Computed values

amorphous 3:2:1 indium-gallium-zinc oxide, O atom (bonded to 2 In and 1 Ga; 3.32 Å from the defect) at an O vacancy (charge 0; the missing O was bonded to 1 In and 2 Ga; nearest metals Ga at 1.5 Å, Ga at 1.7 Å, In at 2.7 Å, Ga at 3.3 Å and Zn at 3.6 Å) by r2SCAN (remark: such values missed their lab check; a learned potential made the glass) => quadrupole coupling C_Q of ¹⁷O 5.49 MHz, field-gradient asymmetry η 0.21
amorphous In-Zn mixed oxide with a molar In-to-Zn ratio of 1:3, O atom (bonded to 1 In and 3 Zn; 3.28 Å from the defect) (the lower in coupling of 2 such) at an O vacancy with one H 3.7 Å away (charge -1; as H on metal; the missing O was bonded to 4 Zn; the metals nearest to the vacant site are Zn at 1.3 Å, Zn at 1.7 Å, Zn at 1.7 Å, Zn at 2.8 Å and In at 3.3 Å) by LAK on r2SCAN geometries (remark: such values missed their lab check; a learned potential made the glass; it may ionize in a larger cell; metals trap two of the electrons, and in HSE06 such forms are almost never as stable as charge +1; includes a lasting rearrangement of the glass) => quadrupole coupling C_Q of ¹⁷O -2.69 MHz
amorphous In-Ga mixed oxide with a molar In-to-Ga ratio of 3:1, O atom (bonded to 4 In; 2.72 Å from the defect) at an O vacancy with one H 3.2 Å away (charge -1; as H on metal; the missing O was bonded to 4 In; the metals nearest to the vacant site are In at 1.8 Å, In at 1.8 Å, In at 2.4 Å, In at 3.8 Å and In at 3.8 Å) by HSE06 on r2SCAN geometries (remark: such values missed their lab check; a learned potential made the glass; metals trap two of the electrons, and in HSE06 such forms are almost never as stable as charge +1) => quadrupole coupling C_Q of ¹⁷O 0.76 MHz
amorphous In-Zn mixed oxide with a molar In-to-Zn ratio of 1:1, O atom (bonded to 1 In and 2 Zn; 3.45 Å from the defect) at interstitial H (charge +1; as a hydroxyl; nearest metals In at 2.4 Å, Zn at 2.4 Å, In at 2.7 Å, Zn at 2.7 Å and In at 2.7 Å) by HSE06 on r2SCAN geometries (remark: such values missed their lab check; a learned potential made the glass) => quadrupole coupling C_Q of ¹⁷O -4.38 MHz
amorphous Ga-Zn mixed oxide with a molar Ga-to-Zn ratio of 1:2, O atom (bonded to 1 Ga and 3 Zn; 3.16 Å from the defect) at an O vacancy holding two H (charge 0; as two H on metals; the missing O was bonded to 4 Zn; nearest metals Zn at 1.6 Å, Zn at 1.8 Å, Zn at 2.3 Å, Zn at 2.6 Å and Zn at 3.4 Å) by HSE06 on r2SCAN geometries (remark: such values missed their lab check; a learned potential made the glass) => quadrupole coupling C_Q of ¹⁷O 3.34 MHz
amorphous In-Ga-Zn oxide (In:Ga:Zn = 2:3:1), O atom (bonded to 1 In and 2 Ga at 1.84 to 2.23 Å), defect-free, quenched sample 5 by LAK on r2SCAN geometries (remark: such values missed their lab check; a learned potential made the glass) => quadrupole coupling C_Q of ¹⁷O 5.52 MHz
amorphous In-Ga-Zn oxide (In:Ga:Zn = 4:1:1), O atom (bonded to 3 In at 2.12 to 2.21 Å), defect-free, quenched sample 6 by LAK on r2SCAN geometries (remark: such values missed their lab check; a learned potential made the glass) => quadrupole coupling C_Q of ¹⁷O 2.04 MHz
amorphous Ga-Zn mixed oxide with a molar Ga-to-Zn ratio of 2:1, O atom (bonded to 2 Ga and 1 Zn at 1.79 to 1.90 Å), quenched, defect-free, sample ID 4 by LAK on r2SCAN geometries (remark: such values missed their lab check; a learned potential made the glass) => quadrupole coupling C_Q of ¹⁷O 5.16 MHz
amorphous In-Ga mixed oxide with a molar In-to-Ga ratio of 2:1, O atom (bonded to 3 In; 3.23 Å from the defect) at interstitial H (charge +1; as a hydroxyl; nearest metals In at 2.5 Å, In at 2.6 Å, In at 2.8 Å, Ga at 2.8 Å and In at 3.1 Å) by r2SCAN (remark: such values missed their lab check; a learned potential made the glass) => quadrupole coupling C_Q of ¹⁷O 5.48 MHz, field-gradient asymmetry η 0.59
amorphous 10:1:1 indium-gallium-zinc oxide, O atom (bonded to 2 In, 1 Ga and 1 Zn; 3.15 Å from the defect) at interstitial H (charge +1; as a hydroxyl; nearest metals Zn at 2.5 Å, In at 2.8 Å, In at 2.9 Å, In at 2.9 Å and In at 3.0 Å) by r2SCAN (remark: such values missed their lab check; a learned potential made the glass) => quadrupole coupling C_Q of ¹⁷O -2.25 MHz, field-gradient asymmetry η 0.85
amorphous Ga-Zn mixed oxide with a molar Ga-to-Zn ratio of 5:1, O atom (of a hydroxyl; neighbours Ga at 2.08 Å (which has 6 O), Zn at 2.08 Å (3 O), Ga at 2.18 Å (5 O); H at 0.997 Å; 1.0 Å from the defect) at interstitial H (charge -1; as a hydroxyl; nearest metals Zn at 2.2 Å, Ga at 2.6 Å, Ga at 2.7 Å, Ga at 2.8 Å and Ga at 2.9 Å) by HSE06 on r2SCAN geometries (remark: such values missed their lab check; a learned potential made the glass; metals trap two of the electrons; includes a lasting rearrangement of the glass) => quadrupole coupling C_Q of ¹⁷O -4.39 MHz, field-gradient asymmetry η 0.35
amorphous Ga-Zn mixed oxide with a molar Ga-to-Zn ratio of 1:5, O atom (bonded to 4 Zn at 1.86 to 2.06 Å), quenched, defect-free, sample ID 4 by LAK on r2SCAN geometries (remark: such values missed their lab check; a learned potential made the glass) => quadrupole coupling C_Q of ¹⁷O 1.99 MHz